Calculated properties

| Formula | System | Theory | Remark | Result |
|---|---|---|---|---|
| amorphous In-Zn oxide (In:Zn = 2:1) | O atom (bonded to 5 In; 3.69 Å from the defect) at interstitial H (charge -1; as a hydroxyl; nearest metals Zn at 2.5 Å, Zn at 2.6 Å, In at 2.6 Å, In at 2.6 Å and In at 2.8 Å) | HSE06 on r²SCAN geometries | such values missed their lab check; a learned potential made the glass; it may ionize in a larger cell; metals trap two of the electrons, and in HSE06 such forms are almost never as stable as charge +1; includes a lasting rearrangement of the glass | quadrupole coupling C_Q of ¹⁷O 3.28 MHz |
| Si on C's site near the interface of SiO2 on the polar faces of 4H-SiC | 3.0 Å into the 4H-SiC from interface 2, the C face, (000-1), of 4H-SiC against SiO2, at a site bonded to 4 Si | TASK | one site in one model; the same calculation in HSE06 missed its lab check | transition level above valence band of 4H-SiC (+1/0) 0.14 eV; transition level above valence band of 4H-SiC (0/-2) 2.81 eV |
| NaCl-type MgO | (111) epilayer, in-plane strain +1%, space group R-3m, pseudocubic a ≤ b ≤ c, monodomain, strain clamped, T = 0 K | LDA | not checked against measurements; r2SCAN+rVV10 misses the rise in permittivity seen in real (Be,Mg)O films | permittivity between fields of ±1 MV/cm (normal to the film) 9.82; polarization induced by 1 MV/cm (normal to the film) 0.78 μC/cm²; energy density stored at 1 MV/cm (normal to the film) 0.39 J/cm³ |
| bixbyite indium sesquioxide | Y_In, charge +1, spin 1/2, on the In site with 6 O at a mean 2.19 Å, about C2 symmetry, nucleus: In with 6 O at 2.12 to 2.23 Å, 4.96 Å from the atom with the most spin, mean of 2 alike | DD-PBE0 on HSE06 geometries | - | quadrupole coupling eQVzz/h of ¹¹⁵In -129 MHz; net spin on the atom (in its Voronoi cell) 0.000 electrons |
| polar Pca2₁ ZrO₂ containing Sr on 3.12% of cation sites together with compensating O-site vacancies on 1.56% of O sites | lattice-matched to the polar phase's (111) plane under -3% biaxial strain, own minimum-energy orientation, cation disorder from a single Zr₃₁SrO₆₃ SQS | r²SCAN+rVV10 | - | volume per cation site 32.98 Å³; mean in-plane stress (positive if tensile) -12.2 GPa |
| gas-phase reaction GaMe3 + HF → GaMe2F + CH4 | - | r²SCAN-D4//PBE0-D3(BJ) | not checked against measurements; the barrier from the reactants' complex may be much higher | activation enthalpy at 298 K (one step, from separated reactants) -6.6 kJ/mol |
| hafnon (hafnium(IV) silicate) | Hᵢ, charge 0, spin 1/2, about C2 symmetry, nucleus: Hf with 8 O at 2.11 to 2.26 Å, 3.23 Å from the atom with the most spin, mean of 2 alike | HSE | this charge is never the stable one; the isotropic part lacks core polarization | principal ¹⁷⁷Hf hyperfine value (smallest in size) -2.37 MHz; principal ¹⁷⁷Hf hyperfine value (middle in size) -2.94 MHz; principal ¹⁷⁷Hf hyperfine value (largest in size) -2.99 MHz |
| clean (0001) facet of Ru | reaction [C4H11O3P]* + Ru(dmbd)(CO)3 → [C4H11O3P]Ru(dmbd)(CO)2* + CO (Ru(dmbd)(CO)3 = tricarbonyl(2,3-dimethylbutadiene)ruthenium) at a full inhibitor layer of butylphosphonic acid (bound by BuPO3H2 → PC4H10O3* + ½ H2; 5.7 per nm²), less one molecule per cell,, 10 Pa gas pressure, 1.57 nm² cell | transition-state theory on optB88-vdW//r²SCAN+rVV10 | not checked against measurements; a higher saddle may lie on the way; a spectator ligand has slipped on or left its metal; the reference layer relaxed to a lower form; with estimated vibrations | Arrhenius activation energy of the reaction from the adsorbed state (250 °C) 2.75 eV; log10 of the rate constant of the reaction from the adsorbed state in s⁻¹ (250 °C) -14.7; log10 of the reverse rate constant in s⁻¹ (250 °C) 11.0; log10 of the reaction probability per collision (250 °C) -28.3 |